Computed values

N2O adsorbed on α-quartz SiO2(0001) with 9.7 geminal silanols per nm², coverage 0.70 per nm², intact
functional: r²SCAN+rVV10
net Bader charge on the adsorbate: -0.01 e
vacuum level shift on adsorption: -0.01 eV

single Co adatom on a free-standing pristine hexagonal SiO2 bilayer
functional: HSE06+rVV10 on r²SCAN+rVV10 geometries
remark: the same calculation in r2SCAN+rVV10 missed its lab check
binding energy (at its deepest site, against the free atom, positive if bound): -0.03 eV
energy relative to the free atom (at the transition state for passing through): 0.09 eV

the reaction cyclo[CH(O)CHCHCHCHCH]* → C6H6* + O* on Ru(10-11)
functional: r²SCAN+rVV10//rev-vdW-DF2
remark: not checked against measurements
reaction energy (each species adsorbed separately): -1.21 eV

H/Si(001)-(2×1) (fully covered apart from the reacting sites), band of the Si-H stretch of SiH bonded to three Si (one mode per cell) at the reacting site after the step Si2H6(g) → Si2H5* + H* (at the two atoms of one dimer (bare Si and bare Si)), 2.4 nm² surface cell
functional: PBEsol
remark: the product may have lower forms
harmonic wavenumber: 2093 cm-1

HZO in #65, As_i center
functional: HSE06
remark: a lower state may be missing; a charge may not be stable; the carriers may be the host's own; the host's gap may be too narrow; this method missed its lab check
transition level above valence band (-4/-5): 5.03 eV
transition level below conduction band (-4/-5): 0.29 eV

T-phase (P4mm) BaTiO3 (001) layer between two grounded Pt (001) contacts, 9 cation planes thick, ending in BaO, fcc Pt strained to fit the film, abrupt single-domain model
functional: LDA on r²SCAN+rVV10 geometries
remark: the same calculation in HSE06 missed its lab check; the film is so thin that its interfaces distort its middle
electron barrier (interface that the polarization points away from): 0.43 eV
electron barrier (interface that the polarization points toward): 0.61 eV
hole barrier (interface that the polarization points away from): 1.36 eV
hole barrier (interface that the polarization points toward): 1.18 eV

underdense amorphous InGaZnO4 of density 4.75 g/cm³, O atom (bonded to 2 In and 1 Zn; 2.94 Å from the defect) at an O vacancy holding two H (charge +2; as one H on metal and a hydroxyl; the missing O was bonded to 2 In, 1 Ga and 1 Zn; nearest metals Zn at 2.0 Å, Ga at 2.1 Å, In at 2.6 Å, In at 2.7 Å and Ga at 3.3 Å)
functional: r2SCAN
remark: not checked against measurements; a learned potential made the glass; without the cell's charged background, about 0.2 eV higher per unit of positive charge; with the core hole its sign may differ
initial-state O 1s binding-energy shift (relative to its element's mean in the defect-free film): 0.78 eV
initial-state O 1s binding-energy shift (relative to the same atom without the defect): 0.81 eV

a single Ru adatom on W(110) with Au in a quarter of its top layer
functional: r²SCAN+rVV10
remark: the adatom is metastable, as it's lower once it enters or rearranges the surface; the added element's arrangement is assumed
distance to the nearest W atom (at its lowest site): 2.41 Å
height above the clean surface's outermost atom (at its lowest site): 1.38 Å
Bader charge (at its lowest site): -0.52 e
magnitude of its Hirshfeld spin moment (at its lowest site): 0.00 μB

AlN(10-10) surface terminated by one NH2 per top-layer Al and one H per top-layer N, reaction N-AlMeCl* + NH3 → N-AlCl(NH2)* + CH4 (co-reactant's ligand exchange; following N-H* + AlMe2Cl → N-AlMeCl* + CH4; the grafted Al is bonded to one N and one NH2 of the surface), 0.93 nm² supercell
functional: transition-state theory on ωB97M-V//r²SCAN+rVV10
remark: r2SCAN+rVV10 missed its lab check on barriers
log10 of the rate of crossing the barrier in s⁻¹ (from the gas at 1 Torr, per free site, 100 °C): -15.6
log10 of the rate of crossing the barrier in s⁻¹ (from the gas at 1 Torr, per free site, 200 °C): -11.8
log10 of the rate of crossing the barrier in s⁻¹ (from the gas at 1 Torr, per free site, 300 °C): -9.2
log10 of the rate of crossing the barrier in s⁻¹ (from the gas at 1 Torr, per free site, 400 °C): -7.4
log10 of the rate constant of crossing the barrier in s⁻¹ (from the adsorbed state, 100 °C): -9.9
log10 of the rate constant of crossing the barrier in s⁻¹ (from the adsorbed state, 200 °C): -5.0

tungstenite (tungsten disulfide) in #194, N_S center, dopant-favourable growth limit, (Δμ_N, Δμ_S) = (-1.03, -1.36) eV with respect to the elements
functional: r²SCAN+rVV10 with HSE06 band edges
remark: not checked against measurements
formation energy with Fermi level at valence band top (charge 0): 1.52 eV
formation energy with Fermi level at valence band top (charge -1): 1.68 eV
formation energy with Fermi level in mid gap: 0.89 eV

amorphous HfO2 with 6.7 OH per nm², Cl atom (bonded to Mo; accepting an H bond from O) of intact adsorbed MoOCl4, coverage 0.84 per nm²
functional: r²SCAN on r²SCAN+rVV10 geometries
remark: one small patch, and a learned potential made the glass; at best metastable, as a reacted form is lower; a bond of the surface opens
Bader charge of Cl (ground state): -0.69 e
Bader charge of Cl (with the core hole, counting its charge): 0.01 e
adsorbate's gain of Bader electrons with the core hole (which overstates the charge transfer): 0.17

wurtzite GaN in P63mc, Hg on Ga's site, in its lowest form at each charge
functional: HSE06
remark: not checked against measurements
change in formation energy at a hydrostatic volume change of -1.5% (charge 0): 186 meV
change in formation energy at a hydrostatic volume change of +1.5% (charge 0): -183 meV
change in formation energy at -2% biaxial strain in the (001) plane (charge 0): 288 meV
change in formation energy at +2% biaxial strain in the (001) plane (charge 0): -330 meV
change in formation energy at -1% strain under uniaxial stress along [100] in the most favourable orientation (charge 0): 31 meV
change in formation energy at +1% strain under uniaxial stress along [100] in the most favourable orientation (charge 0): -84 meV

dissociation of H from adsorbed AlH2(N(CH3)3), leaving AlH(N(CH3)3)* with H* also adsorbed, on the Al-terminated (100) facet of RuAl
functional: harmonic transition-state theory on rev-vdW-DF2
remark: this method missed its lab check on barriers
log10 of the forward rate constant in s⁻¹ (200 °C): 4.0
log10 of the forward rate constant in s⁻¹ (300 °C): 5.7
log10 of the forward rate constant in s⁻¹ (400 °C): 6.9
log10 of the backward rate constant in s⁻¹ (300 °C, per site at unit coverages): 10.5

one absorbed water molecule (undissociated or split into a hydroxyl pair) in an amorphous oxide with cation ratio In:Ga:Zn = 5:1:6, at a site beside a void where it rests at charge 0 as two hydroxyls, with O bonded to In at 2.16 Å, In at 2.23 Å, Zn at 2.42 Å, and O bonded to In at 2.17 Å, Zn at 2.19 Å, In at 2.25 Å
functional: HSE06 (relaxed in HSE06)
remark: a learned potential made the glass; not checked against measurements, and a related check on crystals missed; one site in one model; includes a lasting rearrangement of the glass
energy as two hydroxyls less that as the whole molecule: -0.84 eV

aluminum-doped Hf0.5Zr0.5O2, monoclinic P21/c polymorph, 6.25% cation-site substitution, 1.56% of O sites vacant as compensation, polar-phase (001) in-plane lattice, ε_∥ = -3%, this phase in its lowest-energy epitaxial orientation, single quasirandom Hf15Zr15Al2O63 supercell
functional: r²SCAN+rVV10
mean Born effective charge of Al: 3.35 e
mean Born effective charge of Hf: 5.13 e
mean Born effective charge of Zr: 5.23 e
mean Born effective charge of O: -2.57 e

gas-phase reaction TeBr2 + H2O → TeBr(OH) + HBr
functional: ωB97M-V//PBE0-D3(BJ)
remark: not checked against measurements
reaction enthalpy at 298 K: 67.2 kJ/mol
Gibbs energy of reaction at 298 K and 1 bar: 66 kJ/mol
Gibbs energy of reaction at 500 K and 1 bar: 64 kJ/mol
Gibbs energy of reaction at 700 K and 1 bar: 62 kJ/mol

zinc oxide, Bi_Zn center, N_defect = 1e20 cm^-3, charge state +1, free-carrier scattering omitted
functional: HSE06 (partly with r²SCAN force constants) + T-matrix and Boltzmann transport
remark: the same calculation in r2SCAN missed its lab check on dopants that give free carriers; the defect's scattering is probably a little low
mean phonon-defect scattering rate from the force-constant change alone (1.5 THz): 49 ns⁻¹
mean phonon-defect scattering rate from the force-constant change alone (2 THz): 180 ns⁻¹
mean phonon-defect scattering rate from the force-constant change alone (3 THz): 51 ns⁻¹
mean phonon-defect scattering rate from the force-constant change alone (4 THz): 40 ns⁻¹

gas-phase reaction MoCl5 + Si(NH2)(OSiH3)3 → Mo(NHSi(OSiH3)3)Cl4 + HCl, second reactant: a molecular model of an amino group on oxide; surface modeled: silicon oxynitride
functional: ωB97X-D3(BJ)
Mo-N distance (new bond in the first product): 1.86 Å
Mo-N Mayer bond order (new bond in the first product): 1.28
Hirshfeld charge on the Mo in the first product: 0.72 e
H-Cl distance (new bond in the second product): 1.28 Å
H-Cl Mayer bond order (new bond in the second product): 0.99

coincidence interface of Rh(111) with N-terminated wurtzite AlN(000-1), surface cell ratio 4:3, misorientation 30°, ε1 = -0.1% and ε2 = -0.1% in AlN
functional: PBEsol
remark: the same calculation in r2SCAN missed its lab check; an idealized interface
work of adhesion: 3.62 J/m²

single Ag adatom on the Ir(111) surface
functional: r²SCAN+rVV10
remark: this method missed its lab check on metal adatoms
adsorption energy from the free atom (negative if bound): -2.961 eV

Ga-doped wurtzite Al0.75Sc0.25N with Ga on 50% of cation sites, stress-free, Ga24Sc12Al12N48 SQS supercell, one configuration, monodomain
functional: HSE06
remark: the same calculation in r2SCAN+rVV10 missed its lab check
piezoelectric constant d33: 9.5 pm/V
piezoelectric constant d31: -3.8 pm/V
piezoelectric constant d15: -2.9 pm/V
piezoelectric constant d33,f of a clamped film (along c): 6.11 pm/V

single Zr vacancy at the mixed Si/Zr-terminated Zr2Si(211) surface (CuAl2 type), ideal bulk truncation, energetically most favorable termination
functional: RPBE
remark: not checked against measurements; its lowest form is Si vacancy plus Si on Zr's site; uses lower magnetic states in which it wasn't relaxed; this ideal face wouldn't be stable in equilibrium
effective formation energy (against the bulk, stoichiometric crystal at 300 °C): 0.33 eV

polar orthorhombic (Pca21) HfO2 with Al on 6.25% of the cation sites and Nb on 6.25% of the cation sites, stress-free, one quasi-random Hf28Al2Nb2O64 cell, single domain, axis 1 the long one and 3 along the polarization as counted from fluorite
functional: PBEsol
remark: not checked against measurements
elastic constant C11: 335 GPa
elastic constant C22: 384 GPa
elastic constant C33: 384 GPa
elastic constant C23: 128 GPa
elastic constant C13: 98 GPa
elastic constant C12: 128 GPa

one Ar atom on free-standing graphene with a 21.8° tilt boundary of pentagons and heptagons
functional: r²SCAN+rVV10
remark: bonds of the sheet break open
zero-point correction to the energy relative to the free gas (at the transition state for passing through): 0.055 eV